Calculated properties

We ran HSE06 on Ru2NiCuAl4 in Pmmm and found that its electronic DOS in a window of about ±0.4 eV centered on the Fermi energy is 0.187 states/eV per atom. When the point defect Ni$_{Mo}$ in MAX-phase Mo$_2$GaC (1 out of 16) is calculated with r²SCAN, the electronic DOS in a window of about ±0.4 eV centered on the Fermi energy is 0.512 states/eV per atom. We ran GGA-PBEsol on the neutral point defect H$_{i}$ in D019 Mg$_3$Y (cell size N$_{atoms}$ = 24) and found that its electronic DOS in a window of about ±0.4 eV centered on the Fermi energy is 0.700 states/eV per atom. We ran r²SCAN on PdPt3Sn8 in Pm-3m (remark: doubtful) and found that its electronic DOS in a window of about ±0.4 eV centered on the Fermi energy is 0.398 states/eV per atom.